Calculated properties

compound; symmetry; theory; remark; ΔHf [eV atom⁻¹]
Au2Ag2SnSb; I4mm; SOGGA11; -; -0.11
Ag2HgI4; P-42m; DFT-PBEsol; -; -0.42
Ti2Zr4N3; Cm; DFT-PBEsol; -; -1.31
SrMgAg2Si2; P-3m1; vdW-DF-cx; -; -0.28
TiSi2C3; P3m1; PET-OMat-S (machine-learned potential); -; -0.13
BaMg4Ga2Sn; P4/mmm; hybrid DFT (HSE06); -; -0.32
NaSbS3; Cmc21; DFT (LDA); -; -0.56
YZr2N3; P-3m1; r²SCAN+D3(BJ)-ATM; -; -2.03
Cu2CoSiS4; Pc; DFT-PBEsol; not the ground state; -0.44
RuMnTe4; P2/m; r²SCAN+rVV10; -; -0.28
FeZnSn2O6; R3; DFT (LDA); doubtful: it includes the strain energy of another functional's geometry; -1.60
Cu2HgGeS3Se; Cm; DFT (r2SCAN); -; -0.37
Na2SrO2; P-3m1; WC; doubtful: it includes the strain energy of another functional's geometry; -1.84
Mg2MoO5; Cmcm; hybrid DFT (HSE06); -; -2.33
Pt5AlGe; P4/mmm; hybrid DFT (HSE06); -; -0.73
CaAu3B; P-6m2; DFT (r2SCAN); -; -0.09
InGeSbS; P3m1; mBEEF; doubtful: it includes the strain energy of another functional's geometry; -0.25
BaPtIn5; P4/mmm; SG4; -; -0.39
Ti4InC2Se; P-6m2; DFT (LDA); -; -1.02
HfAuIn; F-43m; RPA@r²SCAN; -; -0.41
ordered RhBiSe0.25S0.75; R3; PET-OMat-S+D3(BJ) (machine-learned potential); -; -0.47
Ta5Rh2; I4/mmm; hybrid DFT (HSE06); -; -0.34
CaAgMgSi2; I-4m2; MS-PBEl; -; -0.31
ordered CuGa0.5Al1.5; P-4m2; DFT (r2SCAN); -; -0.19